crystal	method	remark	net Bader charge of the adsorbate [e]	work function change upon adsorption at one adsorbate per 1.67 nm² [eV]	highest adsorbate normal-mode frequency (harmonic approximation) [cm^-1]
Mo(CH3NCH2)(N(CH3)2)3 adsorbed on Mo(321)	rev-vdW-DF2	some starts fell apart, so it may be short-lived	-0.79	-1.11	3074